Calculated properties

GGA-PBEsol gives MgNiH3 (space group Pm-3m, cubic) an average DOS within approximately ±0.4 eV of the Fermi level of 0.123 states/eV per atom.
GGA-PBEsol predicts that MoP2 (space group Cmc21) has a ΔEf of -0.63 eV/atom.